Calculated properties

crystal & symmetry & system & method & remark & substitution energy E_sub [eV] \\
\hline
Sb2SeSTe & P2/m & Ge substituting for Sb (next to 2 S, 1 Se and 3 Te), 1 in 16 & vdW-DF-cx & doubtful: it includes the strain energy of another functional's geometry & 0.10 \\